FePt6Ag (P4/mmm) by SCAN (remark: doubtful) -> density of states N(E) averaged over approximately E_F ± 0.2 eV 0.709 states/eV per atom